Computed values

According to TASK on r²SCAN geometries, In<sub>2</sub>O<sub>3</sub>:Se (Ia-3, 6.25% of In sites, [Se] = 1.9×10²¹ cm⁻³) (dopants: neutral and periodic, site neighbors: 6 O, lattice: undoped r2SCAN, site symmetry: 1, SOC: off) (remark: not checked against measurements; another form is close in energy, and other methods may prefer it) has a theoretical average energy of the next-to-lowest dopant band within the band gap, referenced to the valence-band maximum of 0.65 eV, a theoretical second-lowest gap impurity band minimum relative to the VBM of 0.44 eV, a theoretical upper band edge of the 2nd-lowest gap impurity band above the VB edge of 0.70 eV, a band filling of the second-lowest impurity band inside the gap of 100 %, a fraction on the selenium atom of the second-lowest impurity band in the gap of 15 % and a share on Se's neighbours of the second-lowest impurity band in the gap of 67 %.

According to TASK on r²SCAN geometries, β-phase Ga<sub>2</sub>O<sub>3</sub> (C2/m) doped on O sites to Se/(Se + O) = 1.11 at.% (6.3×10²⁰ Se atoms/cm³) (supercell with periodic neutral dopants, site neighbouring 3 Ga with 1 at tetrahedral sites, lattice constants from r2SCAN for the undoped host, no spin-orbit) (remark: not checked against measurements) has a theoretical average energy of the next-to-lowest dopant band within the band gap, referenced to the valence-band maximum of 0.73 eV, a theoretical second-lowest gap impurity band minimum relative to the VBM of 0.63 eV, a theoretical upper band edge of the 2nd-lowest gap impurity band above the VB edge of 0.85 eV, a band filling of the second-lowest impurity band inside the gap of 100 %, a fraction on the selenium atom of the second-lowest impurity band in the gap of 37 % and a share on Se's neighbours of the second-lowest impurity band in the gap of 8 %.

At the DFT-r2SCAN level, MgZnO2 (Pmc21) with Sn on 3.12% of the Mg sites (6.6×10²⁰ cm⁻³) (ordered alloy, periodic array of neutral dopants, at the undoped r2SCAN lattice, no spin-orbit coupling) (remark: not checked against measurements) shows a theoretical average energy of the next-to-lowest dopant band within the band gap, referenced to the valence-band maximum of 1.55 eV, a theoretical second-lowest gap impurity band minimum relative to the VBM of 1.45 eV, a theoretical upper band edge of the 2nd-lowest gap impurity band above the VB edge of 1.58 eV, a band filling of the second-lowest impurity band inside the gap of 100 %, a fraction on the tin atom of the second-lowest impurity band in the gap of 28 % and a share on Sn's neighbours of the second-lowest impurity band in the gap of 53 %.